According to ωB97M-V//ωB97X-D3(BJ), gaseous SO2Cl (name: chlorodioxosulfur) has an adiabatic electron affinity of 4.18 eV.

According to harmonic transition-state theory on RPBE//rev-vdW-DF2, the reaction Mo(PhEt)* → Mo(cyclo[C(CHCH3)CHCHCHCHCH])* + H* on Mo(321) (PhEt: ethylbenzene) (remark: the barrier may be too low, as DFT didn't follow the whole path) has a log10 of the forward rate constant in s⁻¹ (200 °C) of 12.5, a log10 of the forward rate constant in s⁻¹ (300 °C) of 12.7, a log10 of the forward rate constant in s⁻¹ (400 °C) of 12.8 and a log10 of the backward rate constant in s⁻¹ (300 °C, per site at unit coverages) of 4.6.

At the r²SCAN level, Cu_{Al} in α-Al2O3 in R-3c, rhombohedral shows a distance from the Cu atom to its nearest neighbour, O (charge -1) of 1.90 Å, a displacement of the Cu atom from the lattice site (charge -1) of 0.10 Å, a distance from the Cu atom to its nearest neighbour, O (charge -2) of 1.92 Å and a displacement of the Cu atom from the lattice site (charge -2) of 0.56 Å.

At the r²SCAN level, an O atom (bonded to 3 Zn; 2.76 Å from the defect) at interstitial H (charge +1; as a hydroxyl; nearest metals Zn at 2.3 Å, In at 2.5 Å, Zn at 2.6 Å, In at 2.7 Å and Zn at 3.2 Å) in amorphous 1:1:2 indium-gallium-zinc oxide (remark: not checked against measurements; a learned potential made the glass; without the cell's charged background, about 0.2 eV higher per unit of positive charge; with the core hole its sign may differ) shows an initial-state O 1s binding-energy shift (relative to its element's mean in the defect-free film) of -0.33 eV and an initial-state O 1s binding-energy shift (relative to the same atom without the defect) of 0.35 eV.

At the RPBE//r2SCAN+rVV10 level, the etch step (*Si)GeBr3 + Br(g) → *Si• + GeBr4(g) (Br• breaking the last Ge-Si back bond, from the Ge side) on Si(111) with one H on each top Si atom (simulation cell with a 1.15 nm² cross-section parallel to the surface) (remark: r2SCAN+rVV10 missed its lab check on barriers; a barrierless path may exist; semilocal DFT tends to lower or remove radicals' barriers; the saddle covers only a later part of the step; without the halogen atom's spin-orbit coupling) shows a transition-state energy (relative to the separated reactants) of 0.28 eV.

According to rev-vdW-DF2//r2SCAN+rVV10, the reaction N-H* + Ta(NtBu)(NMe2)3 → N-Ta(NtBu)(NMe2)2* + HNMe2 (Ta(NtBu)(NMe2)3 = (tert-butylimido)tris(dimethylamido)tantalum) on a-Si3N4 surface bearing 4.3 NH2 groups and 4.3 NH groups per nm² (cell footprint 1.16 nm²) (remark: not checked against measurements; its edge-sharing tetrahedra may be unusually reactive; one patch of a glass that a learned potential made; the slab has a lower form) has a reaction energy (from the separated reactants to the adsorbed products) of -1.17 eV, a reaction energy (from the separated reactants to the separated products) of -0.69 eV and a desorption energy of the gaseous product of 0.48 eV.

At the r2SCAN+rVV10 level, a Si atom (in C3H8ClOSi; bonded to O, C and Cl, and to O of the surface) of the adsorbed product of the step O-Si(nPr)Cl2* + H2O → O-Si(nPr)Cl(OH)* + HCl (earlier: Si(nPr)Cl3 binds at O-H and loses Cl as HCl) on α-cristobalite SiO2(101) surface with 4.9 single silanol groups per nm² (adsorption density 0.61 nm⁻²) (remark: the product may have lower forms) shows a bond length Si-O of 1.64 Å, a bond length Si-C of 1.84 Å, a bond length Si-Cl of 2.06 Å, a bond length Si-O (to the surface) of 1.62 Å and a height above the adsorbate-free surface's top heavy atom of 1.2 Å.

At the r²SCAN level, near-interfacial V_O defect with one N atom added, a-SiO2 on a-InGaZnO4 (within non-crystalline SiO2, 0.3 Å from interface no. 1) (remark: one site in one model; a metastable level in HSE06; includes a wider rearrangement of the stack; the same calculation in HSE06 missed its lab check) shows a transition level above valence band of amorphous InGaZnO4 (+3/+2) of 1.13 eV, a transition level above valence band of amorphous InGaZnO4 (+2/+1) of 0.48 eV, a transition level above valence band of amorphous InGaZnO4 (+1/0) of 1.02 eV and a transition level above valence band of amorphous InGaZnO4 (0/-1) of 1.33 eV.

At the GGA-PBEsol level, an ordered alloy with C on 1 of 8 Al sites in AlN in P63mc (wurtzite structure, neutral Al7CN8 cell of symmetry P3m1, in tension along [0001], other stresses relaxed) (remark: not checked against measurements; earlier instabilities weren't tested; the crystal gives way abruptly) shows an ideal tensile strength (first peak of the true stress) of 27.3 GPa and an engineering tensile strain at the peak stress of 10 %.

According to transition-state theory on ωB97M-V//r2SCAN+rVV10, tricarbonyl(trimethylenemethane)ruthenium adsorbed on a full inhibitor layer of trimethoxy(propyl)silane (bound by Si(nPr)(OMe)3 + H* → SiC5H13O2* + CH4O; 2.5 per nm²), less one molecule per cell, on amorphous HfO2 with 6.7 OH per nm² (1.19 nm² cell, gas at 10 Pa) (remark: not checked against measurements; one patch of a glass that a learned potential made; with estimated vibrations) has a log10 of the equilibrium fractional coverage by the intact molecule, ignoring reactions (250 °C) of -7.4.

At the RPBE on rescaled rev-vdW-DF2 geometries level, one Sn atom filling a monovacancy 4.3 Å beneath the Rh(111) surface (remark: the same calculation in rev-vdW-DF2 missed its lab check on pure metals) shows a substitution energy (Sn taken from solid α-Sn, Rh returned to solid Rh) of -0.40 eV.

According to optB88-vdW on rev-vdW-DF2 geometries, an ordered monolayer of the amine C10H6F17N (R-NH2 → RNH2*, R = 1H,1H,2H,2H-perfluorodecyl) on pristine (101) face of TiO2 in the anatase structure (remark: this kind of calculation missed its lab check) has a packing density with the lowest energy per molecule (out of 2.07, 2.58 and 3.45) of 2.07 molecules/nm².

At the B3LYP-D4/C-PCM level, the third transition state in the aqueous cleavage of the Sn-O bond of Sn(OH)3-OSn(OH)3 (a cluster model of SnO2) by F⁻ (4 further explicit waters, etchant at 1 mol/L, a path on which the metal first binds the new group; at this point: Sn-O breaks) shows a Sn-O distance (bond to the leaving group) of 3.442 Å and a magnitude of the imaginary frequency of 35 cm-1.

At the r²SCAN level, Pb_{Mg} in B1 MgO shows a Bader charge of the Pb atom (defect charge +2) of 2.12 e, a Bader charge of the Pb atom (defect charge +1) of 1.60 e and a Bader charge of the Pb atom (defect charge 0) of 1.20 e.

At the r²SCAN level, a freestanding 3.05-nm-thick (110)-oriented thin film of Ni1 Si2 in Fm-3m, cubic (16 monolayers, 300 K, transport along [1-10]) (remark: not checked against measurements) shows a ballistic conductance per width (Fermi level shifted by -0.2 eV) of 15.2 G₀/nm, a ballistic conductance per width (Fermi level shifted by -0.1 eV) of 16.3 G₀/nm, a ballistic conductance per width (Fermi level shifted by +0.1 eV) of 16.9 G₀/nm and a ballistic conductance per width (Fermi level shifted by +0.2 eV) of 19.3 G₀/nm.

At the r2SCAN+rVV10 level, a surface Ru atom (bonded to 6 Al and 4 Ru, and to Si of the adsorbate; level with the adsorbate-free surface's top heavy atom) beside reacted SiCl4 (split into Cl2Si (on Ru) and 2 × Cl (on Al and Ru)) on clean RuAl(110) slab (adsorption density 1.00 nm⁻²) (remark: other products may be lower) shows a shortest bond length Ru-Al of 2.51 Å, a longest bond length Ru-Al of 2.62 Å, a shortest bond length Ru-Ru of 2.97 Å, a longest bond length Ru-Ru of 3.01 Å and a bond length Ru-Si (to the adsorbate) of 2.18 Å.

According to r²SCAN, an O atom (bonded to 2 In and 1 Ga; to 2 In and 2 Ga without the defect; 3.34 Å from the defect) at an O vacancy holding two H (charge +2; as one H on metal and a hydroxyl; the missing O was bonded to 1 In, 1 Ga and 1 Zn; nearest metals Ga at 1.8 Å, Zn at 2.1 Å, In at 2.1 Å, Ga at 3.0 Å and Zn at 3.6 Å) in amorphous 2:1:1 indium-gallium-zinc oxide (remark: not checked against measurements; a learned potential made the glass; includes a lasting rearrangement of the glass; without the cell's charged background, about 0.2 eV higher per unit of positive charge; with the core hole its sign may differ) has an initial-state O 1s binding-energy shift (relative to its element's mean in the defect-free film) of 0.09 eV and an initial-state O 1s binding-energy shift (relative to the same atom without the defect) of 0.20 eV.

At the LAK on r2SCAN geometries level, a Ga atom (bonded to 5 O; 2.31 Å from the defect) at interstitial H (charge -1; as a hydroxyl; nearest metals Zn at 2.3 Å, Ga at 2.3 Å, Ga at 2.5 Å, Ga at 2.6 Å and Zn at 2.9 Å) in amorphous-phase InGaZnO4 (remark: such values missed their lab check; a learned potential made the glass; it may ionize in a larger cell; metals trap two of the electrons, and in HSE06 such forms are almost never as stable as charge +1) shows a quadrupole coupling C_Q of ⁷¹Ga of -22.1 MHz.

At the ωB97M-V//ωB97X-D3(BJ) level, gaseous GeCl(NCMe) (name: (acetonitrile)chlorogermanium) (remark: not checked against measurements) shows an adiabatic electron affinity (the anion is in loosely held pieces) of 1.24 eV.

At the r2SCAN+rVV10 level, yttrium-doped wurtzite AlN (8.33% of cation sites) ((0001) film, εxx = εyy = -1%, single SQS cell (Al44Y4N48), single ferroelectric domain) (remark: not checked against measurements) shows a piezoelectric constant e33 of 1.52 C/m², a piezoelectric constant e31 of -0.72 C/m², a piezoelectric constant e15 of -0.42 C/m² and a piezoelectric constant e31,f of a clamped film of -1.24 C/m².

At the ωB97M-V//ωB97X-D3(BJ) level, the gas-phase reaction POBr2⁻ → POBr⁻ + Br (remark: not checked against measurements) shows a dissociation energy at 0 K of 3.29 eV.

According to transition-state theory on HSE06-D3(BJ)//r2SCAN+rVV10, the reaction O-H* + HfCp(NMe2)3 → O-Hf(NMe2)3* + CpH (HfCp(NMe2)3 = (cyclopentadienyl)tris(dimethylamido)hafnium) on hydroxylated m-ZrO2(-111) with 4.5 bridging OH/nm² (at a gas pressure of 10 Pa, in a 1.33 nm² simulation cell) (remark: r2SCAN+rVV10 missed its lab check on sticking probabilities; a lower, reacted state exists; includes a rearrangement of the surface; other bonds change too; with estimated vibrations) has a log10 of the net rate per site in s⁻¹, ignoring competing reactions (150 °C) of 4.1, a log10 of the net rate per site in s⁻¹, ignoring competing reactions (250 °C) of 3.0, a log10 of the net rate per site in s⁻¹, ignoring competing reactions (350 °C) of 1.6 and a log10 of the net rate per site in s⁻¹, ignoring competing reactions (450 °C) of 0.6.

At the PBEsol + a wind-force scattering model level, the impurity-diffusion jump of one iron atom into a neighboring aluminum vacancy in Al in Fm-3m, cubic (migration path of 2.83 Å, initial-to-final site vector (0, 0.5, 0.5) in crystal coordinates) (remark: the same calculation in r2SCAN missed its lab check; the functionals differ widely) shows an electron-wind coefficient K, the wind's effective charge times the resistivity (negative if pushed along the electron flow) (current along the jump) of -730 μΩ cm.

At the GGA-PBEsol level, polar orthorhombic (Pca21) ZrO2 with Gd on 6.25% of the cation sites and F on 3.12% of the anion sites (stress-free, one quasi-random Zr30Gd2O62F2 cell, uniform polarization reversal with oxygen crossing the cation planes, through Pbcm) (remark: the same calculation in r2SCAN+rVV10 missed its lab check; real films switch at far lower fields) shows an intrinsic coercive field from the path's steepest slope (forward) of 14.9 MV/cm and an intrinsic coercive field from the path's steepest slope (backward) of 14.4 MV/cm.

According to HISS, As_{O} in β-Ga2O3 (O site surrounded by 4 Ga atoms averaging 2.01 Å away, m_tot(q = +5) = 0 μB, m_tot(q = +4) = 1 μB) (remark: it has rearranged away from the named sites; the same atoms are lower as another defect; one charge is never the lowest (negative U); an unsure charge correction; from an extrapolated curve; such values missed their lab check) has a relaxation energy (charge +4, from the geometry of charge +5) of 1.97 eV and a Huang Rhys factor (charge +4, from the geometry of charge +5) of 57.

At the rev-vdW-DF2 level, the reaction CH3OH* → CH3O* + H* on Si-terminated tetragonal MoSi2(112) shows a O-H distance in the transition state (breaking bond) of 1.30 Å, a magnitude of the transition state's imaginary frequency (rigid slab) of 1147 cm-1, a net Bader charge on the adsorbate in the transition state of -0.52 e and a zero-point correction to the forward barrier of -0.19 eV.

According to r²SCAN, an O atom (bonded to 2 In and 2 Zn; 2.94 Å from the defect) at an O vacancy (charge +2; the missing O was bonded to 3 In; nearest metals In at 2.3 Å, In at 2.5 Å, In at 3.0 Å, In at 3.2 Å and In at 3.3 Å) in amorphous 5:1:6 indium-gallium-zinc oxide (remark: such values missed their lab check; a learned potential made the glass; includes a lasting rearrangement of the glass) has a quadrupole coupling C_Q of ¹⁷O of -1.90 MHz and a field-gradient asymmetry η of 0.62.

At the r2SCAN+rVV10 level, polar orthorhombic (Pca21) ZrO2 with Y on 3.12% of the cation sites and V on 3.12% of the cation sites (stress-free, one quasi-random Zr30YVO64 cell) (remark: not checked against measurements) shows a mean optical permittivity of 5.12.

According to DFT-LDA, cerium-doped Hf0.5Zr0.5O2 in the polar Pca2_1 phase, Ce on 3.12% of cation sites (fully relaxed, single Zr16Hf15CeO64 SQS) has a lattice constant a of 5.206 Å, a lattice constant b of 5.012 Å and a lattice constant c of 5.029 Å.

According to rev-vdW-DF2, F substituting for one Si atom at a depth of 2.5 Å in Si-terminated tetragonal WSi2(112) (remark: this method missed its lab check on pure metals; metastable, as the impurity lies over 1 eV lower away from the site) has a substitution energy (F taken from gaseous HF minus ½ H2, Si returned to solid Si) of 3.14 eV and a segregation energy (from the like site 4.4 Å deep, negative if this site is favored) of -0.19 eV.

At the PBEsol on HSE06 geometries level, the model's 4 Si atoms bonded to three O and one Si in the Si in a stack of SiO2 layer on the (001) surface of silicon (remark: atoms' shifts narrowly missed their lab check; one small model of the interface; the frozen core made Si's shifts 12% too large in test molecules) shows a mean initial-state Si 2p binding-energy shift (relative to the mean line inside the Si) of 1.28 eV, a lowest initial-state Si 2p binding-energy shift (relative to the mean line inside the Si) of 0.91 eV and a highest initial-state Si 2p binding-energy shift (relative to the mean line inside the Si) of 1.45 eV.

At the scalar-relativistic MP2 level, a pair of neutral V and Sr atoms in vacuum (pair energy minus the sum of the isolated-atom energies, lowest state found) (remark: not checked against measurements; far from CCSD(T), as second order isn't enough) shows an interaction energy (1.5 Å apart) of 14.25 eV.